- ordered AgGaTe0.5S1.5 [C2]: DD-RSH-CAM with spin-orbit coupling theoretical E_g^dir − E_g (DD-RSH-CAM) 0.00 eV
- HfV2O7 [Pa-3]: HSE06 hybrid DFT theoretical direct gap E_g^dir 4.17 eV